Calculated properties

Within TASK, In2Ga2BN5 (I-4m2) is found to have a calculated direct gap Eg,dir of 1.535 eV. GaAl6As5P2 (R3m) was studied in PET-MAD-S 1.6 (machine-learned potential), where its Hill-averaged shear modulus GH equals 41.67 GPa, its modulus of elasticity (Hill average) equals 104.5 GPa, its elastic modulus C11 equals 134.8 GPa, its elastic modulus C12 equals 43.13 GPa, its elastic modulus C13 equals 34.19 GPa and its elastic modulus C33 equals 144.5 GPa. yttrium indate (YInO3) (R3c, no. 161) was studied in MACE-MPA-0 (machine-learned potential), where its enthalpy of formation equals -2.68 eV per atom. Within HISS, Fe1 Hf1 Ir1 Tl1 (F-43m, no. 216) (remark: doubtful) is found to have a calculated band gap of 0.88 eV. Within r2SCAN, Pt3Cd2Cu (P-3m1) is found to have a crystallographic density Dx of 15.20 g cm⁻³, an average nearest-neighbor distance of 2.732 angstrom, a lattice parameter a of 2.878 angstrom and an average distance from the Cd site to its 12 nearest neighbors of 2.866 angstrom. Within EAM (force field), Al4 Pt1 (R-3m, no. 166) (remark: doubtful: it relaxed to a cell whose proportions differ from the given one's by over 8%) is found to have a Hill-averaged shear modulus GH of 38.41 GPa, a modulus of elasticity (Hill average) of 102.3 GPa, an elastic modulus C11 of 184.7 GPa, an elastic modulus C12 of 94.10 GPa, an elastic modulus C13 of 70.81 GPa and an elastic modulus C33 of 111.4 GPa. Within PBEsol, TaNbSb2O10 (Amm2) is found to have an average electron effective mass of 0.98 m0. Within r2SCAN, Sb1 Y1 Zr1 (P4/nmm, no. 129) is found to have an average DOS within approximately ±0.2 eV of the Fermi level of 0.842 states/eV per atom. Within r²SCAN+D3(BJ)-ATM, Cd3 In2 S8 Zn2 (F222, no. 22) (remark: doubtful: it includes the strain energy of another functional's geometry) is found to have an enthalpy of mixing ΔH_mix from the I-4m2 end members Zn5In2S8 and Cd5In2S8 of 7.167 meV/atom. Pb2SeTe (R-3m) was studied in PBEsol, where its Hill-averaged shear modulus GH equals 28.49 GPa, its modulus of elasticity (Hill average) equals 71.64 GPa, its elastic modulus C11 equals 85.93 GPa, its elastic modulus C12 equals 23.84 GPa and its elastic modulus C13 equals 38.33 GPa. Ga1 Li2 Se4 Tl1 (I-4, no. 82) was studied in HISS, where its calculated band gap equals 2.49 eV. ZrSn2S5Se (P3m1) was studied in LDA, where its lowest optical phonon frequency at Γ (imaginary shown as negative) equals 24.73 cm⁻¹.